Simulation summary

With r2SCAN+rVV10, we obtain for a gain peak (mostly the O-H stretch of hydrogen-bonded OH bonded to two Hf; the lower in wavenumber of 2 such) in the infrared difference spectrum (after less before, reacting groups only, field normal to the surface, 20 cm-1 line width) of the step O-H* + SiMe3(NMe2) → O-SiMe3* + HNMe2 on hydroxylated monoclinic HfO2(001) (bridging OH density 7.6 nm⁻²) (1.1 nm² surface cell) (remark: such values missed their lab check in r2SCAN+rVV10; the product may have lower forms) a harmonic wavenumber of 3264 cm-1.
Calculations on CH2* decomposition into CH* and H* on iridium (111) precovered with 7.8 CH nm⁻² (supercell area of 1.03 nm²) with RPBE//rev-vdW-DF2 (remark: not checked against measurements) yield a reaction energy (each species adsorbed separately) of -0.15 eV.
Calculations on an In atom (neighbours O at 2.08, 2.13, 2.14, 2.41 and 2.58 Å; nearest metal Ga at 3.10 Å; 1.93 Å from the defect) with the most spin in its sphere at an O vacancy holding one H (charge 0; as H on metal; the missing O was bonded to 3 In and 1 Ga; nearest metals In at 1.9 Å, Zn at 2.1 Å, In at 2.3 Å, Ga at 3.0 Å and Ga at 3.5 Å) in InGaZnO4 (amorphous, low density, 5.53 g/cm³) with HSE06 on r2SCAN geometries (remark: a learned potential made the glass; this form is never the stable one in HSE06) yield a net s spin on the atom (in its PAW sphere) of 0.147 electrons, a net p spin on the atom (in its PAW sphere) of 0.064 electrons and a net d spin on the atom (in its PAW sphere) of 0.005 electrons.
Calculations on the gas-phase oxidative addition RhH(CO)3 + SiH2Cl2 → RhH(SiH2Cl)Cl(CO)3 with ωB97X-D3(BJ) yield a Hirshfeld charge on the Rh in the product of 0.22 e.
With r2SCAN+rVV10, we obtain for the reaction Zr-O + NH3 → Zr-NH2 + H-O of one molecule with one Zr-O bond in ZrO2 with an amorphous structure (single representative site, r(Zr–O) = 2.02 Å, 7 O on the target Zr, 3 Zr on the leaving O, angles to the bond 107°/145°, before the molecule is introduced) (remark: a learned potential made the glass) a Bader charge of the attacked Zr of 2.66 e and a Bader charge of the leaving O of -1.30 e.
With scalar-relativistic LDA, we obtain for a single gas-phase pair of neutral Be and In atoms (lowest electronic state found, head-on collision, vs. center-of-mass energy) (remark: not checked against measurements) a distance of closest approach (at 1 eV) of 1.818 Å, a distance of closest approach (at 3 eV) of 1.630 Å, a distance of closest approach (at 10 eV) of 1.349 Å, a distance of closest approach (at 30 eV) of 1.067 Å, a distance of closest approach (at 100 eV) of 0.793 Å and a distance of closest approach (at 300 eV) of 0.574 Å.
With HSE06 (relaxed in HSE06), we obtain for interstitial O in amorphous Ga2O3 (at a site where it rests at charge 0 as a peroxide ion, with O bonded to Ga at 1.93 Å, Ga at 1.96 Å, and O bonded to Ga at 2.03 Å, Ga at 2.12 Å, Fermi level at the conduction band minimum, against ½O2) (remark: a learned potential made the glass; not checked against measurements, and a related check on crystals missed; one site in one model; a lower form of another sort isn't counted) a formation energy (charge -1) of 0.04 eV.
With a mean-field microkinetic model on optB88-vdW//rev-vdW-DF2 (worse than guessing on published processes), we obtain for an AB-type thermal ALD process (A = Ni(Me-amd)2, B = SiH3Cl) for NiSi on NiSi(111) terminated by both Ni and Si (doses: 10 Pa for 2 s then 100 Pa for 10 s, with 5 s purges, Me-amd: N,N'-dimethylacetamidinate) (remark: this model missed its lab check; growth from the precursor alone may be false; the precursor already loosens a ligand as it lands; the model has no sink for the precursor's carbon, so any that stays limits growth; unlimited, CVD-like growth from an endless supply of gas, off the film's composition, with solid C favoured; not yet steady) a net Ni growth per cycle (200 °C) of 0.62 atoms/nm² and a net Si growth per cycle (200 °C) of 0.00 atoms/nm².
Calculations on wurtzite GaN with 41.7% Sc on the cation sublattice ((0001) film, -3% biaxial strain, one Ga28Sc20N48 SQS, single-domain) with DFT-LDA (remark: the same calculation in r2SCAN+rVV10 missed its lab check) yield a piezoelectric constant d33,f of a clamped film (along its normal) of 3.40 pm/V.
Calculations on an O atom (in C8H8O2Ru; bonded to C; accepting an H bond from O; one of 2 alike) of the adsorbed product of the step Ru(chd)(CO)3 → Ru(chd)(CO)2* + CO (chd = 1,3-cyclohexadiene) on α-cristobalite SiO2(101) surface with 4.9 single silanol groups per nm² (adsorption density 0.61 nm⁻²) with r2SCAN ΔSCF on r2SCAN+rVV10 geometries (remark: not checked against measurements; the product may have lower forms) yield a core-level O 1s binding-energy shift (relative to O bonded to C in gaseous Ru(chd)(CO)3) of -0.95 eV, an initial-state part of the O 1s shift (relative to O bonded to C in gaseous Ru(chd)(CO)3) of -0.25 eV and a final-state (screening) part of the O 1s shift (relative to O bonded to C in gaseous Ru(chd)(CO)3) of -0.70 eV.
Calculations on an O atom (bonded to 4 In; 3.20 Å from the defect) at an O vacancy holding one H (charge +1; as H on metal; the missing O was bonded to 3 In and 1 Zn; nearest metals Zn at 1.7 Å, In at 2.2 Å, In at 2.5 Å, In at 2.6 Å and In at 3.4 Å) in In-Ga-Zn oxide (amorphous, 3:1:2 metal atomic ratio) with DFT (r2SCAN) (remark: not checked against measurements; a learned potential made the glass; includes a lasting rearrangement of the glass; without the cell's charged background, about 0.2 eV higher per unit of positive charge; with the core hole its sign may differ) yield an initial-state O 1s binding-energy shift (relative to its element's mean in the defect-free film) of -0.09 eV and an initial-state O 1s binding-energy shift (relative to the same atom without the defect) of 0.03 eV.
With PBEsol + harmonic transition-state theory on rescaled r2SCAN geometries and vibrations, we obtain for O migration by the interstitial mechanism in Ni2Si in Pnma (in the fastest direction, along [010], under 1 bar each of H2O and H2, as if the solution stayed dilute and no compound formed) (remark: not checked against measurements) a log10 of the permeability in atoms/(m s) (100 °C) of -27.8, a log10 of the permeability in atoms/(m s) (400 °C) of -6.5 and a log10 of the permeability in atoms/(m s) (800 °C) of 3.5.
Calculations on the ligand transfer F* + AlCl(CH3)2 → CH3* + AlFCl(CH3), which hands CH3 to a top Zr atom (originally bonded to 6 F; already with 2 CH3 in place of as many F) on β-ZrF4 (100) surface (1.54 nm² supercell) with ωB97M-V//r2SCAN+rVV10 (remark: r2SCAN+rVV10 missed its lab check on barriers; a higher saddle may lie on the way; a lower path may exist; the barrier may be largely the molecule's release from another site; the saddle may be that of another motion; this method's largest rise lies between other states) yield an activation barrier (from the adsorbed state) of 2.20 eV, a transition-state energy (relative to the separated reactants) of 0.58 eV and a reverse barrier (from an intermediate) of 1.10 eV.
Calculations on a Hf atom occupying a Cu lattice site in CuAl2 in I4/mcm (rich limits from the elemental reference phases or the onset of spontaneous vacancy formation, neglecting secondary compound phases) with DFT (r2SCAN) (remark: not checked against measurements) yield a solution energy (Cu-rich, Hf from bulk Hf) of 2.02 eV and a solution energy (Al-rich, Hf from bulk Hf) of 1.54 eV.
With PBE0-D3(BJ), we obtain for the gas-phase reaction ZrCp2Cl2 + H2O → ZrCp2Cl(OH) + HCl (remark: not checked against measurements; the saddle lies below the separated products; the barrier from the reactants' complex may be much higher) an activation enthalpy at 298 K (one step, from separated reactants) of 22.3 kJ/mol and an activation entropy at 298 K and 1 bar (one step, from separated reactants) of -156 J/(mol K).
With DFT (PBEsol), we obtain for a coherent, periodic multilayer of rock-salt-type MgO and CaO with layers parallel to (001) (repeat unit of 2 then 2 cation planes, zero applied stress, space group P4/nmm, axes a ≤ b of the pseudocubic cell) (remark: the same calculation in r2SCAN+rVV10 missed its lab check) a soft-mode frequency along a of 124 cm-1, a soft-mode frequency along b of 124 cm-1, a soft-mode frequency along c of 283 cm-1, a soft-mode share of the ionic permittivity along a of 0.89, a soft-mode share of the ionic permittivity along b of 0.89 and a soft-mode share of the ionic permittivity along c of 0.34.
With HSE06+rVV10 on r2SCAN+rVV10 geometries, we obtain for one Mn atom on an ideal, vacancy-free hexagonal bilayer SiO2 film (free-standing) (remark: the same calculation in r2SCAN+rVV10 missed its lab check) a binding energy (at its deepest site, against the free atom, positive if bound) of 0.14 eV and an energy relative to the free atom (at the transition state for passing through) of 1.05 eV.
With r2SCAN+rVV10, we obtain for a wurtzite Al0.67Sc0.33N (0001) film sandwiched between short-circuited SrO-terminated SrNbO3(001) electrodes (8 cation planes thick, ordered alloy with zigzag chains of the rarer cation, cubic perovskite SrNbO3 strained to fit the film, abrupt single-domain model) (remark: not checked against measurements) a lower principal strain of the electrode to fit the film (positive if tensile) of -1.0 % and a higher principal strain of the electrode to fit the film (positive if tensile) of 3.4 %.
Calculations on the unimolecular decomposition of GeCl2Br2(g) to GeClBr2(g) and Cl(g) with PBE0-D3(BJ)//ωB97X-D3(BJ) (remark: not checked against measurements) yield a bond dissociation energy at 0 K of 3.62 eV.
Calculations on the gas-phase dissociative ionization e⁻ + c-C4H2F6 → C4HF6 (SMILES FC1(F)[CH]C(F)(F)C1(F)F) + H⁺ + 2 e⁻ (parent molecule: 1,1,2,2,3,3-hexafluorocyclobutane) with ωB97M-V//ωB97X-D3(BJ) yield a thermochemical threshold energy at 0 K of 17.88 eV.
Calculations on a surface Rh atom (bonded to 9 Rh, and to 2 C of the adsorbate; 0.2 Å above the adsorbate-free surface's top heavy atom; one of 3 alike) beside intact adsorbed benzene on clean Rh(111) surface (adsorption density 1.01 nm⁻²) with r2SCAN on r2SCAN+rVV10 geometries yield a Bader charge of Rh (ground state) of 0.06 e and a Bader charge of Rh (with the core hole, counting its charge) of -0.06 e.
With ωB97M-V//r2SCAN+rVV10, we obtain for the reaction N-[C4H8O]* + Hf(MeCp)2Me(OMe) → N-Hf(MeCp)2(OMe)* + [C4H8O]Me* (Hf(MeCp)2Me(OMe) = methoxo(methyl)bis(methylcyclopentadienyl)hafnium) at a full inhibitor layer of butanal (bound by butanal → C4H8O*; 0.9 per nm²) on a-Si3N4 with 4.3 NH2/nm² and 4.3 NH/nm² (surface cell area 1.16 nm²) (remark: not checked against measurements; a structure isn't fully relaxed; from a constrained structure, not a true saddle; its edge-sharing tetrahedra may be unusually reactive; one patch of a glass that a learned potential made; the slab has a lower form) a transition-state energy (relative to the separated reactants) of 3.55 eV and an activation barrier (from the adsorbed state) of 4.80 eV.
With CCSD(T)//ωB97X-D3(BJ), we obtain for dissociative electron attachment to gas-phase W(PF3) giving PF3⁻ and W (remark: not checked against measurements; includes a large, rough spin-orbit shift; a ground state's spin is unsure) a thermochemical threshold energy at 0 K of 1.31 eV.
With transition-state theory on HSE06-D3(BJ)//r2SCAN+rVV10, we obtain for MoO2Cl2 adsorbed on a full inhibitor layer of ethanethiol (bound by EtSH + OH* → C2H5S* + H2O; 4.5 per nm²) on amorphous Al2O3 with 7.2×10¹⁴ OH/cm² (1.11 nm² supercell, gas pressure 10 Pa) (remark: not checked against measurements; one patch of a glass that a learned potential made; the slab has a lower form; with estimated vibrations) a log10 of the equilibrium fractional coverage by the intact molecule, ignoring reactions (400 °C) of -6.8.